compound & symmetry & functional & formation energy per atom [eV/atom] \\
\hline
orthorhombic Ba$_2$PdSr & Immm, #71 & r2SCAN & -0.37 \\